Simulation summary

HgBeSe2 (I-42d), temperature: 300, mass of: Hg, mass: 63.5 by Boltzmann equation in r2SCAN, with Hg's mass set to 63.5 => mean lattice thermal conductivity at 300 K by the Boltzmann equation in r2SCAN, with one element's mass changed 2.95 W/(m K), lattice thermal conductivity in its best direction at 300 K by the Boltzmann equation in r2SCAN, with one element's mass changed 3.09 W/(m K), lattice thermal conductivity in its worst direction at 300 K by the Boltzmann equation in r2SCAN, with one element's mass changed 2.66 W/(m K), ratio of the best direction's lattice thermal conductivity to the worst's at 300 K by the Boltzmann equation in r2SCAN, with one element's mass changed 1.16, mean lattice thermal conductivity with one isotope of each element at 300 K by the Boltzmann equation in r2SCAN, with one element's mass changed 2.97 W/(m K), mean width of the phonons, as a share of their frequency, at 300 K by the Boltzmann equation in r2SCAN, with one element's mass changed 2.78 %